Simulation summary

alpha-quartz SiO2 (P3221), C on Si's site next to a vacancy of Si, charge -3, spin 1/2, about C1 symmetry, nucleus: O with 2 Si at 1.60 to 1.62 Å, part of the defect, 3.67 Å from the atom with the most spin by PBEsol on HSE06 geometries (remark: HSE06, which gave the structure, may spread the hole too far) -> ¹⁷O A_iso 0.05 MHz, anisotropic ¹⁷O hyperfine coupling constant b (A∥ = a + 2b) -0.17 MHz, ¹⁷O quadrupolar coupling constant C_Q -5.46 MHz, N↑ − N↓ in the atom's Voronoi cell 0.000 electrons
a free-standing (101) film of 6 cation layers cut from polar orthorhombic (Pca21) HfO2, polar axis c, with 3 H2O taken up on each face and 1 × (H⁺ taken off on the positive face and H⁺ added on the negative face) per 36 Å² cell by r2SCAN+rVV10 (remark: not checked against measurements; sensitive to the arrangement of H; the k-mesh can miss a band edge) -> electron affinity of the P+ face measured from the bulk E_C 0.47 eV, electron affinity from the bulk CBM at the negative polar surface 0.66 eV
MeNH2 adsorbed on fluorinated α-Al2O3(0001), with 15.3 bridging F per nm², molecular adsorption, coverage 0.73 nm⁻² by ωB97M-V//r2SCAN+rVV10 (remark: not checked against measurements) -> E_ad (negative values indicate attraction to the surface) -0.30 eV
clean GaP(001)-2×4 with mixed dimers, reaction InCl(g) → InCl* (adsorption of a growth species), 2.36 nm² cell by r2SCAN+rVV10 (remark: its k-points omit Γ, so the gap may be too wide) -> highest occupied level of the slab (before adsorption, relative to vacuum) -4.89 eV, lowest unoccupied level of the slab (before adsorption, relative to vacuum) -3.42 eV, highest occupied level of the slab (with the molecule adsorbed, relative to vacuum) -4.97 eV, lowest unoccupied level of the slab (with the molecule adsorbed, relative to vacuum) -3.49 eV
*SiClN(CH3)2 → *N(CH3)2 + *SiCl on the Si-terminated (112) facet of tetragonal-phase WSi2 by RPBE//rev-vdW-DF2 (remark: not checked against measurements) -> energy change of the surface reaction, each species adsorbed on its own -0.30 eV
gaseous GeO(OH)2⁻, doublet, anion of: dihydroxooxogermanium by ωB97X-D3(BJ) -> net Hirshfeld charge on the Ge atom 0.20 e, Hirshfeld net atomic charge of the lone O substituent at the central Ge -0.60 e, lowest net charge (Hirshfeld) on an individual hydroxido ligand -0.30 e, max q_Hirshfeld(OH ligand) -0.29 e, Hirshfeld ρ_s(Ge) 0.56, integrated spin density on the monoatomic O ligand of the central Ge (Hirshfeld partitioning) 0.26
cubic AlAs (F-43m, #216), (110) APB, with an in-plane translation away from the ideal structure by PBEsol on r2SCAN geometries (remark: not checked against measurements) -> fault energy per unit area 852 mJ/m²
clean (111) facet of Cu, RuO4 adsorbed on a full inhibitor layer of trichloro(propyl)silane (bound by Si(nPr)Cl3 → SiC3H7Cl2* + Cl*; 2.0 per nm²), less one molecule per cell,, 1.48 nm² surface unit cell by r2SCAN+rVV10 -> closest O···Cu contact, O of the molecule to Cu of the surface 1.93 Å, precursor Ru height relative to the top of the undisturbed layer (highest heavy atom) -1.8 Å, Bader charge of the adsorbate -1.98 e
an isolated pair of neutral As and La atoms, lowest electronic state found, classical scattering by the repulsive part of the potential, As striking La at rest, by laboratory energy by scalar-relativistic r2SCAN (remark: not checked against measurements) -> nuclear stopping cross-section ε_n at an incident energy of 154 eV 365 eV Å², nuclear stopping cross-section ε_n at an incident energy of 462 eV 674 eV Å², nuclear stopping cross-section ε_n at an incident energy of 1539 eV 1230 eV Å², nuclear stopping cross-section ε_n at an incident energy of 4618 eV 1940 eV Å²
the gas-phase ion-pair formation e⁻ + InH3(OMe2) → InH2(OMe2)⁺ + H⁻ + e⁻ by r2SCAN-D4//ωB97X-D3(BJ) (remark: not checked against measurements) -> thermochemical reaction threshold ΔE(0 K) 8.01 eV
otherwise H-covered Si(001)-2×1, with its top layer of Ge, band of the antisymmetric stretch of H bonded to B and Ge (mixed with the symmetric stretch of H bonded to B and Ge; one mode per cell) at the reacting site after the step B2H6(g) → BH3* + BH3(g) (at the two atoms of one dimer (bare Ge and bare Ge)), 2.4 nm² supercell by rev-vdW-DF2 (remark: not checked against measurements; the product may have lower forms) -> per-cell infrared absorption intensity for light polarized normal to the surface 19 km/mol
the gas-phase dissociative electron attachment e⁻ + AlHI → AlI + H⁻ by ωB97M-V//ωB97X-D3(BJ) (remark: not checked against measurements) -> thermochemical reaction threshold ΔE(0 K) 0.65 eV
amorphous InGaZnO4 with 6.9 OH per nm², surface In atom (bonded to 4 O, and to 2 F of the adsorbate; 1.3 Å below the adsorbate-free surface's top heavy atom) beside reacted MoF6 (turned into F6MoO (with O from the slab, on In and Zn)), coverage 0.86 per nm² by HSE06 ΔSCF on r2SCAN+rVV10 geometries (remark: its lab check passed, but had no case like this; one small patch, and a learned potential made the glass; the surface is metastable, as it has a lower form; other products may be lower) -> In 3d5/2 core-level shift with respect to the substrate line 0.94 eV
hexagonal TiB2 (P6/mmm, #191), interstitial tungsten atom by optB86b-vdW on r2SCAN geometries (remark: not checked against measurements; may not be converged with the cell's size; it pushes an atom of Ti off its site) -> E_sol(W) vs. bulk W 12.66 eV
free pair of neutral ruthenium and osmium atoms, head-on approach along the lowest potential curve found, at the stated c.m. energy by scalar-relativistic Hartree-Fock (remark: not checked against measurements; lacks spin-orbit coupling, which matters here) -> distance of closest approach at 10 eV 1.673 Å, distance of closest approach at 30 eV 1.414 Å, distance of closest approach at 100 eV 1.172 Å
t-ZrO2, substitutional niobium on the zirconium site, using elemental reference phases for the atomic chemical potentials by r2SCAN with HSE06 band edges (remark: not checked against measurements) -> formation energy with the Fermi level at midgap 1.95 eV, q minimizing the formation energy E_f(q) at E_F = E_g/2 above the VBM 1 e